Calculated properties

compound; symmetry; functional; remark; formation enthalpy [eV/atom]
In2Ga2Se3Te; R3m; optB86b-vdW; doubtful: it includes the strain energy of another functional's geometry; -0.44
PtTi2; I4/mmm, No. 139; DFT-LDA; -; -0.71